Calculated properties

TiSn2TaSe6S2 [Pm] was studied in SOGGA (remark: doubtful: it includes the strain energy of another functional's geometry), where its mixing energy relative to TiSn$_{2}$TaS$_{8}$ and TiSn$_{2}$TaSe$_{8}$ in the P2/m structure equals -6.044 meV atom⁻¹.